Calculated properties

compound, space group, method, mean distance from Bi to its 6 nearest neighbours [Å]
monoclinic InBi8LiTe14, #10, PBE+D3(BJ), 3.154